Calculated properties

At the HSE06 level, NbNaOBr4 (#5) shows a calculated band gap energy E_g of the free-standing monolayer of 2.67 eV.
At the r2SCAN+U+rVV10 level, Ni(H2PO4)2·2H2O (P21/c) shows a calculated band gap energy E_g of the free-standing monolayer of 4.91 eV and a calculated monolayer direct band gap of 4.92 eV.
At the HSE06 level, PdMn3O8 (#166) shows a calculated band gap energy E_g of the free-standing monolayer of 3.41 eV.
According to HSE06, VO(SeO3)·H2O (P-1) has a calculated band gap energy E_g of the free-standing monolayer of 3.81 eV.
At the HSE06 level, C6H5AgN2O2S (#14) shows a calculated band gap energy E_g of the free-standing monolayer of 3.42 eV.
According to r2SCAN+U+rVV10, TiOCl (Pmmn) has a calculated band gap energy E_g of the free-standing monolayer of 1.42 eV and a calculated monolayer direct band gap of 1.48 eV.
At the r2SCAN+rVV10 level, GeAt2 (#164) shows a calculated band gap energy E_g of the free-standing monolayer of 1.81 eV, a calculated monolayer direct band gap of 2.30 eV and a calculated monolayer bandgap with SOC of 1.33 eV.
According to HSE06, NbMoS4 (Cmm2) has a calculated band gap energy E_g of the free-standing monolayer of 0.72 eV.
According to HSE06, Mo2SBr2 (#63) has a calculated band gap energy E_g of the free-standing monolayer of 1.81 eV.
According to HSE06, GaInS3 (#12) has a calculated band gap energy E_g of the free-standing monolayer of 2.74 eV.
At the HSE06 level, CuAsO2 (P-1) shows a calculated band gap energy E_g of the free-standing monolayer of 3.24 eV.
According to HSE06, SnPtSe4 (#10) has a calculated band gap energy E_g of the free-standing monolayer of 1.55 eV.
According to r2SCAN+rVV10, NbZrSe4 (#10) has a calculated band gap energy E_g of the free-standing monolayer of 0.00 eV.
According to r2SCAN+rVV10, tantalum(IV) selenide (TaSe2) (#186) has a calculated band gap energy E_g of the free-standing monolayer of 0.00 eV.
According to HSE06, GdOAt (#129) has a calculated band gap energy E_g of the free-standing monolayer of 3.82 eV.
According to HSE06, ZrTeS (P3m1) has a calculated band gap energy E_g of the free-standing monolayer of 0.43 eV.